DFT results

Crystal; Space group; Case; Theory; Result
Tm₅Mg₂S₈; Immm, orthorhombic; -; DFT (r2SCAN); "smallest principal plasma frequency ħω_p 4.00 eV; ratio of the second-largest to the largest principal plasma energy 1; total solar absorptance of a smooth, flat surface 55 %; T_vis (daylight, 200 nm thick film) 9 %; localised surface plasmon Q factor (−ε_1/ε_2) for 555 nm light 0.00; reflectivity R(λ = 555 nm) 7 %"
rock-salt yttrium monotelluride; -; wavelength: 633, thickness: 10; DFT (PBEsol); "smallest principal plasma frequency ħω_p 5.85 eV; ratio of the second-largest to the largest principal plasma energy 1; reflectivity R(λ = 633 nm) 35 %; localised surface plasmon Q factor (−ε_1/ε_2) for 633 nm light 0.28; lightness L* 52; a* 23"